bare Pt(111), one impact of a neutral 14.3 eV Xe atom, incident at 45° from the normal, on a line that passes 1.17 Å from Pt at the top and 1.94 Å from Pt at the top, slab at 0 K, depths below the host's highest atom, negative above it
functional: r2SCAN molecular dynamics
remark: one trajectory, not a mean
projectile nearest-neighbour distance after 1.3 fs: 4.45 Å
projectile nearest-neighbour distance after 16.5 fs: 3.98 Å
projectile nearest-neighbour distance after 30.6 fs: 3.51 Å
projectile nearest-neighbour distance after 44.8 fs: 3.11 Å
projectile nearest-neighbour distance after 59.1 fs: 2.70 Å
projectile nearest-neighbour distance after 74 fs: 2.18 Å

clean Si(100) surface with the p(2×2) buckled-dimer reconstruction, one impact of a neutral 50 eV Ar atom, incident at 75° from the normal, on a line that passes 1.56 Å from Si at the top and 1.55 Å from Si 0.7 Å below the top, slab at 0 K, depths below the host's highest atom, negative above it
functional: r2SCAN molecular dynamics
remark: one trajectory, not a mean
projectile nearest-neighbour distance after 0.8 fs: 3.85 Å
projectile nearest-neighbour distance after 5 fs: 3.78 Å
projectile nearest-neighbour distance after 9.2 fs: 3.83 Å
projectile nearest-neighbour distance after 13.4 fs: 3.98 Å
projectile nearest-neighbour distance after 17.6 fs: 4.00 Å
projectile nearest-neighbour distance after 21.7 fs: 3.41 Å

bare monoclinic HfO2(-111), one impact of a neutral 25 eV Ar atom, incident along the normal, on a line that passes 0.80 Å from O 1.2 Å below the top and 1.59 Å from Hf 1.2 Å below the top, slab at 0 K, depths below the host's highest atom, negative above it
functional: r2SCAN molecular dynamics
remark: one trajectory, not a mean
projectile nearest-neighbour distance after 1.2 fs: 3.72 Å
projectile nearest-neighbour distance after 7.1 fs: 3.23 Å
projectile nearest-neighbour distance after 13 fs: 2.81 Å
projectile nearest-neighbour distance after 19 fs: 2.30 Å
projectile nearest-neighbour distance after 25.3 fs: 1.81 Å
projectile nearest-neighbour distance after 33.5 fs: 1.84 Å

bare W(100), one impact of a neutral 8 eV He atom, incident along the normal, on a line that passes 0.42 Å from W at the top and 1.76 Å from W 1.5 Å below the top, slab at 0 K, depths below the host's highest atom, negative above it
functional: r2SCAN molecular dynamics
remark: one trajectory, not a mean
projectile nearest-neighbour distance after 0.7 fs: 3.50 Å
projectile nearest-neighbour distance after 4 fs: 2.85 Å
projectile nearest-neighbour distance after 7.3 fs: 2.21 Å
projectile nearest-neighbour distance after 10.7 fs: 1.58 Å
projectile nearest-neighbour distance after 13.7 fs: 1.24 Å
projectile nearest-neighbour distance after 16.4 fs: 1.46 Å